DFT results

crystal; space group; system; method; volume [Å³ per atom]
orthorhombic AgClK2; Cmcm, No. 63; -; PBEsol; 33
orthorhombic ordered W0.75Mo0.25S2; Imm2, No. 44; under an applied pressure of 8 GPa; optB86b-vdW; 16
tetragonal Ag2CuO4Si; I-4, No. 82; -; r2SCAN; 13
tetragonal BeCu2Te4Ti; I-4, No. 82; -; r2SCAN; 26